Simulation summary

Compound	Case	Functional	Remark	Result
rocksalt-structured AlN with substitutional Dy at a cation fraction of 4.17%	σ = 0, single SQS configuration, Al46Dy2N48	r2SCAN+rVV10	-	effective CN of Al 5.9; average bond distance of Al to its bonded neighbors 2.032 angstrom; effective CN of Dy 6.0; average bond distance of Dy to its bonded neighbors 2.212 angstrom; effective CN of N 5.9; average bond distance of N to its bonded neighbors 2.036 angstrom
initially bare NiAl(110), after adsorbing 1.1 S per nm²	removal of one surface atom as Ni(g), 0.92 nm² cell	RPBE//r2SCAN+rVV10	not checked against measurements; an upper bound	lowest removal energy found among the sites, with any ligands supplied by the surface 4.98 eV
mono-H-terminated Si(111), one H per top-layer Si	etch step (*Si)3SiH + HF(g) + HF(g) → (*Si)3SiF + HF(g) + H2(g) (HF replacing H, with a second HF as the proton's relay), lateral cell area of 1.15 nm²	rev-vdW-DF2//r2SCAN+rVV10	not checked against measurements	co-adsorption energy of both molecules before reaction (negative if bound) -0.46 eV; ΔE_rxn (separated reactants → separated products) -0.98 eV; ΔE_rxn (separated reactants → adsorbed products, before desorption) -1.29 eV; desorption energy of the two gaseous products together 0.31 eV
GaAs	V_Ga–Si_Ga complex, charge -2, atom: Si with 4 As at 2.36 to 2.42 Å, part of the defect	r2SCAN	-	QTAIM atomic charge of Si in the ground state 1.11 e